First-principles data

When the (110) surface of dysprosium gallium oxide (Dy3GaO6) (Cmc2_1) is calculated with r2SCAN+rVV10 (remark: 4f levels left out), the electron affinity (semilocal DFT) is 1.39 eV and the ionisation potential from a semi-local functional is 5.65 eV. When the (001) surface of AgAl3As2Te2 (P-4m2) is calculated with r2SCAN+rVV10, the electron affinity (semilocal DFT) is 3.35 eV and the ionisation potential from a semi-local functional is 4.41 eV.